formula & system & functional & remark & result \\
\hline
hydroxylated α-cristobalite SiO2(101) (single silanols, 4.9 OH/nm²) & C atom (in a molecule with no bond to the surface; bonded to 2 O and C) of intact adsorbed acetic acid, coverage 0.61 per nm² & HSE06 ΔSCF on r2SCAN+rVV10 geometries & not checked against measurements; less sure, as electrons probably drifted into a level that the hole pulls down & C 1s core-level shift with respect to C bound to 2 O and another C in gaseous AcOH 0.11 eV \\
bare Ge(100), with buckled dimers (p(2×2)) & C atom (in CH3; bonded to 3 H, and to Ge of the surface) of reacted GaMe3 (split into C2H6Ga (on Ge) and CH3 (on Ge)), coverage 0.78 per nm² & HSE06 ΔSCF on r2SCAN+rVV10 geometries & not checked against measurements; other products may be lower & C 1s XPS chemical shift vs. gas-phase Ga(CH3)3 (C bonded to 3 H and Ga) -1.03 eV \\
bare TiSi2 (001) substrate (C54 phase) & C atom (in C3H9Si; bonded to 3 H and Si, and to Ti of the surface) of reacted SiHMe3 (split into C3H9Si (on Si and Ti) and H (on Si and Ti)), coverage 0.64 per nm² & PBEsol ΔSCF on r2SCAN+rVV10 geometries & not checked against measurements; the thin slab distorts; the surface is metastable, as it has a lower form; other products may be lower & core-level C 1s binding-energy shift (relative to C bonded to 3 H and Si in gaseous SiHMe3, after adding the adsorbate-free surface's work function) -1.55 eV \\
hydroxylated α-Al2O3(0001), with 15.3 bridging OH per nm² & C atom (in C4H10AlO; bonded to H, O and 2 C) of the adsorbed product of the step O-H* + AlMe2(OiPr) → O-AlMe(OiPr)* + CH4, coverage 0.73 per nm² & HSE06 ΔSCF on r2SCAN+rVV10 geometries & not checked against measurements; the product may have lower forms & C 1s binding energy shift relative to C bonded to H, O and 2 C in gas-phase AlMe2(OiPr) -1.46 eV \\